DFT results

CsPbIClBr (space group Pmmm) | SevenNet-0 (machine-learned potential) | mixing enthalpy with respect to P4/mmm CsPbCl2Br and P4/mmm CsPbI2Br 5.396 meV/atom